a-Si$_{3}$N$_{4}$ slab terminated by NH$_{2}$ (4.3 nm⁻²) and NH (4.3 nm⁻²), butylamine adsorbed, 1.16 nm² cell by r2SCAN+rVV10 (remark: one patch of a glass that a learned potential made; the slab has a lower form) => shortest N–Si distance between the molecule and the surface (N in the molecule, Si in the surface) 2.08 Å, shortest H–N distance between the molecule and the surface (H in the molecule, N in the surface) 2.15 Å, total Bader charge of the adsorbed molecule -0.01 e
reaction Zn(NCO)$_{2}$(g) + e⁻ → Zn(NCO)⁺(g) + NCO⁻(g) + e⁻ by ωB97M-V//ωB97X-D3(BJ) (remark: not checked against measurements) => thermochemical threshold at 0 K 9.78 eV
C$_{5}$H$_{8}$NO$_{2}$⁻ binding to [Fe(H$_{2}$O)$_{6}$]³⁺ in water (giving [Fe(C$_{5}$H$_{9}$NO$_{2}$)(OH)(H$_{2}$O)$_{4}$]²⁺ + H$_{2}$O), ligand, in any protonation state: L-prolinate by ωB97M-V/SMD//B3LYP-D4 with 12 explicit outer waters (remark: this method missed its lab check; the method's mean absolute error on like measurements is 1.8 log units) => base-10 logarithm of the binding constant K at 25 °C 8.9, Δ$_{r}$G° at 25 °C -50.9 kJ/mol
orthorhombic SrSn$_{4}$ (space group Cmcm), r2SCAN structure, axes a < c < b by r2SCAN + spin-orbit coupling + Boltzmann transport with a constant mean free path (remark: the same calculation in r2SCAN missed its lab check) => ordinary Hall coefficient R$_{0}$ at 295 K in a weak field parallel to a (negative for electron-like carriers) 0.924 ×10⁻¹⁰ m³/C, 295 K ordinary Hall coeff. (low field, B along b, − for electrons, + for holes) 1.89 ×10⁻¹⁰ m³/C, low-field ordinary Hall coefficient R$_{H}$ at 295 K for B ∥ c -0.807 ×10⁻¹⁰ m³/C, direction-averaged ordinary low-field Hall coefficient R$_{H}$ at 295 K (negative for electrons) 0.667 ×10⁻¹⁰ m³/C
the reaction NiCl2* + Si* → NiCl* + SiCl* on Si-terminated NiSi2(111) by rev-vdW-DF2 (remark: this method puts whole depositions too far uphill) => reaction energy relative to isolated adsorbed species, without coadsorbate interactions -0.33 eV
neutral Ti atom interacting with a neutral Re atom in vacuum, lowest electronic state found, relative to the separate atoms by scalar-relativistic r2SCAN (remark: not checked against measurements) => interaction energy ΔE$_{int}$ at 0.3 Å 9247.4 eV, interaction energy ΔE$_{int}$ at 0.35 Å 6175.2 eV, interaction energy ΔE$_{int}$ at 0.4 Å 4218.7 eV, interaction energy ΔE$_{int}$ at 0.45 Å 2946.4 eV, interaction energy ΔE$_{int}$ at 0.5 Å 2111.3 eV, interaction energy ΔE$_{int}$ at 0.6 Å 1153.4 eV
hydrogenated amorphous silicon carbide (SiC:H) with 42% H (modelled as Si40C44H60), reaction Si-CH3 + H2 → Si-H + CH4 of one molecule with one Si-CH3 bond, at one 1.88 Å bond picked for a low transition state and for a low product, with the attacked Si bonded to 2 C and 2 Si, and the leaving C to 3 H and 1 Si at angles of 108°, 109° and 114° to the bond by r2SCAN+rVV10 (remark: the glass is a bond-switching model) => ZPE correction to the energy of the reactant complex (relative to the isolated molecule and pristine glass) 0.13 eV, ZPE of products minus ZPE of reactants (free gas and empty glass as reactants, by-product removed to the gas phase) 0.15 eV
ordinary-density a-SiO$_{2}$ constructed with a bond-switching algorithm, one Ar atom, at one cell's lowest site, centred 2.89 Å from the nearest atom of the undisturbed glass, closest contact Ar to O 2.98 Å, at rest by r2SCAN+rVV10 (remark: the glass is a bond-switching model) => highest harmonic normal-mode frequency of the gas species with the glass network fixed 120 1/cm, 2nd highest harmonic vibrational wavenumber of the guest in the rigid glass 60 1/cm, 3rd highest harmonic frequency of the guest (host atoms fixed) 50 1/cm
hydroxylated α-Al$_{2}$O$_{3}$(0001) (15.3 bridging OH/nm²), band of the bend of OH bonded to two Al (the highest in wavenumber of 3 such; one mode per cell) at the reacting site after the step O-H* + SiMe3Cl → O-SiMe3* + HCl, 1.4 nm² cell by rev-vdW-DF2 (remark: such values missed their lab check in r2SCAN+rVV10; the product may have lower forms) => band position (harmonic approximation) 1041 1/cm
Pca2₁ HfO$_{2}$ with 75% Zr on the cation sites, stress-free, one quasi-random Zr24Hf8O64 cell, lowest unconstrained path found for polarization reversal in 32 formula units by r²SCAN (remark: not checked against measurements; its saddle is one of uniform reversal) => activation barrier for ferroelectric switching 50.2 meV per formula unit
clean monoclinic HfO$_{2}$($\bar{1}$11) slab, Cl atom (in Cl3Si; bonded to Si) of reacted SiCl4 (split into Cl3Si (on Hf and O) and Cl (on Hf)), coverage 0.76 per nm² by r2SCAN ΔSCF on r2SCAN+rVV10 geometries (remark: not checked against measurements; other products may be lower) => Cl 2p3/2 core-electron binding energy shift (ΔCEBE) relative to Cl bound to Si in an isolated SiCl$_{4}$ molecule -0.87 eV, ΔBE_initial(Cl 2p3/2) vs. Cl bonded to Si in SiCl$_{4}$(g) 0.14 eV, Cl 2p3/2 final-state shift (screening part only) vs. Si-bonded Cl in SiCl$_{4}$(g) -1.01 eV
aqueous oxidation of the Si-H bond of Si(OSiH3)(SiH3)(OH)-H (a cluster model of silicon with oxygen) by H2O2, 3 further explicit waters, etchant at 1 mol/L, an alternative to the lowest path found, multistep oxidation by ωB97M-V/C-PCM//B3LYP-D4 (remark: this method missed its lab check; probably too high, as this functional overestimates saddles with a long O-O bond) => ΔG‡(25 °C, largest rise from reactants or any earlier minimum) 127.3 kJ/mol